First-principles data

compound  space group  system  method  remark  result  expt.
La3Pd  Pnma  -  rev-vdW-DF2  -  density of states within about 0.4 eV of the Fermi level 1.186 states/eV per atom  -
Rb4IrO4  C2/m  -  DFT (LDA)  -  largest spin moment on one atom 1.524 μB  -
SrRhCoO6  P312  neutral strontium interstitial (Sr_i), 27-atom cell, from the pure elements  TM  doubtful: it includes the strain energy of another functional's geometry  formation energy -4.42 eV  -
YRh2PtB  P2/m  zirconium at the yttrium position (Zr_Y), 1 in 6  DFT-r2SCAN  -  lattice constant a 4.192 Å; lattice constant b 4.207 Å; lattice constant c 4.207 Å; mean distance from the doped site to its 12 nearest neighbours 2.898 Å; change in volume per atom -0.480 %  -
Pd8In2Bi  Cmmm  zinc at the indium position (Zn_In), 1 in 6  HISS  -  density of states within about 0.4 eV of the Fermi level 0.217 states/eV per atom  -
laitakarite (Bi4Se3)  -  oxygen at the selenium position (O_Se) (3-fold site), 1 in 12  r2SCAN+D3(BJ)  -  substitution energy -0.47 eV  -
Al2O3  P2_1/c  (001) surface, 5.0 Å film  BLYP  -  electron affinity 2.74 eV  Al2O3 (phase not stated): electron affinity = 1.35 eV
SrV3O8  C2/m  (100) surface, 12.9 Å film  r2SCAN+rVV10  -  largest spin moment on one atom 0.772 μB  -
BSe  Fmm2  sheet, 3 layers  DFT (LDA)  -  electron affinity 3.43 eV  -
BaAg3In4  P4/mmm  -  DFT (LDA)  -  density of states within about 0.4 eV of the Fermi level 0.432 states/eV per atom  -
Hf2Zr4S3  P-1  -  DFT-PBEsol  -  calculated band gap 0.00 eV  -
SrAuP  P2_13  -  SevenNet-0 (machine-learned potential)  -  longitudinal speed of sound in a polycrystal 3.202 km/s; transverse speed of sound in a polycrystal 1.447 km/s; elastic Debye temperature 166.5 K  -